According to HSE06 + SOC, conduction-band electrons in Sr<sub>2</sub>Ca<sub>3</sub>Sb<sub>4</sub> (P2<sub>1</sub>/c, #14) has a Seebeck coefficient at 600 K (doping 1e+18 per cm³) of -241 μV/K, a Seebeck coefficient at 600 K (doping 1e+19 per cm³) of -493 μV/K, a Seebeck coefficient at 600 K (doping 1e+20 per cm³) of -328 μV/K and a Seebeck coefficient at 600 K (doping 1e+21 per cm³) of -124 μV/K.
According to HSE06 + SOC, holes in Ag2HgSiS4 (Pmn21) has a Seebeck coefficient at 600 K (doping 1e+18 per cm³) of 611 μV/K, a Seebeck coefficient at 600 K (doping 1e+19 per cm³) of 414 μV/K, a Seebeck coefficient at 600 K (doping 1e+20 per cm³) of 228 μV/K and a Seebeck coefficient at 600 K (doping 1e+21 per cm³) of 95 μV/K.
At the r2SCAN + SOC level, mobile holes (h⁺) in La<sub>2</sub>O<sub>2</sub>Se (lanthanum oxyselenide) (P-3m1, #164) shows a Seebeck coefficient at 600 K (doping 1e+18 per cm³) of 623 μV/K, a Seebeck coefficient at 600 K (doping 1e+19 per cm³) of 426 μV/K, a Seebeck coefficient at 600 K (doping 1e+20 per cm³) of 236 μV/K and a Seebeck coefficient at 600 K (doping 1e+21 per cm³) of 93 μV/K.
According to r2SCAN + SOC, conduction-band electrons in K<sub>3</sub>AuSe<sub>2</sub> (R-3c, #167) has a Seebeck coefficient at 600 K (doping 1e+18 per cm³) of -509 μV/K, a Seebeck coefficient at 600 K (doping 1e+19 per cm³) of -313 μV/K and a Seebeck coefficient at 600 K (doping 1e+20 per cm³) of -135 μV/K.